{"formula": "PdNi2S4", "sg": "I41/amd", "xc": "optB88-vdW", "mean density of states in a window of roughly ±0.4 eV centred on E_F [states/eV per atom]": 0.556}
{"formula": "Zn6TaTi2", "sg": "#191", "case": "Mg_{Zn}, 1 in every 18 substituted", "xc": "GGA-PBEsol", "mean density of states in a window of roughly ±0.4 eV centred on E_F [states/eV per atom]": 0.686}
{"formula": "PtSn2TiSe8", "sg": "#1", "case": "v_{Sn}^{0} (site 2 of 2), cell size N_atoms = 24", "xc": "HSE", "mean density of states in a window of roughly ±0.4 eV centred on E_F [states/eV per atom]": 0.102}
{"formula": "6R-TaSe2", "sg": "R3m", "case": "Te substituting for Ta (site 2 of 2), 1 in 8", "xc": "LDA", "mean density of states in a window of roughly ±0.4 eV centred on E_F [states/eV per atom]": 0.484}